With HISS, we obtain for a (100)-oriented surface of CaAl$_2$Se$_4$ (I422) (thickness t = 3.7 Å) an electron affinity of 2.76 eV. Calculations on a (11$\bar{2}$0)-oriented surface of CdZn$_2$Se$_2$Te (P3m1) (thickness t = 6.3 Å) with GGA-PBEsol yield an electron affinity of 3.83 eV. Calculations on the (100) surface of In2GaAl2Sb5 (I-4m2) (4.5 Å film) with PBEsol+D3 yield an electron affinity of 3.77 eV. Calculations on a (100)-oriented surface of BeCd$_2$SeTe$_2$ (Imm2) (thickness t = 8.4 Å) with HSE06 yield an electron affinity of 3.43 eV. Calculations on the (010) surface of HgZn3SSe3 (Cm) (6.0 Å film) with GGA-PBEsol yield an electron affinity of 4.08 eV. With LDA, we obtain for a (0001)-oriented surface of ilmenite-type ZnSnO$_3$ (R$\bar{3}$) (thickness t = 18.7 Å) an electron affinity of 5.61 eV. Calculations on a (100)-oriented surface of Cs$_2$MoOBr$_5$ (I4mm) (thickness t = 11.2 Å) with r2SCAN+D3(BJ) yield an electron affinity of 4.61 eV. Calculations on a slab cut parallel to the (11$\bar{2}$0) plane of In$_4$NP$_3$ (ca. 10 Å thick, outermost phosphorus exchanged for arsenic) with GGA-PBEsol yield an electron affinity of 4.46 eV.